First-principles data

LaCu2 (P6/mmm), r2SCAN lattice parameters and atomic positions
functional: r²SCAN + Boltzmann transport with a constant mean free path
remark: not checked against measurements
transverse orbital magnetoresistance Δρ/ρ (averaged over three axes, with field times mean free path at 100 T nm): 0.90 %
transverse orbital magnetoresistance Δρ/ρ (averaged over three axes, with field times mean free path at 1000 T nm): 33 %
longitudinal orbital magnetoresistance Δρ/ρ (averaged over three axes, with field times mean free path at 100 T nm): 0.40 %
longitudinal orbital magnetoresistance Δρ/ρ (averaged over three axes, with field times mean free path at 1000 T nm): 10 %

aqueous oxidation of the Si-H bond of Si-H at a corner of a ten-atom cage cut from silicon and capped with H, as on a (111) face (a cluster model of silicon) by peracetic acid, +3 explicit H2O, 1 M etchant, 1-step oxidation
functional: PBE0-D3(BJ)/SMD//B3LYP-D4
remark: this method missed its lab check
Gibbs energy of the reactant complex relative to the separated reactants (25 °C): 20.7 kJ/mol
Gibbs energy of the transition state relative to the separated reactants (Si-O forms, H-O forms, Si-H breaks, O-O breaks and 4 H transfers, 25 °C): 104.9 kJ/mol
Gibbs energy of the product complex relative to the separated reactants (25 °C): -377.8 kJ/mol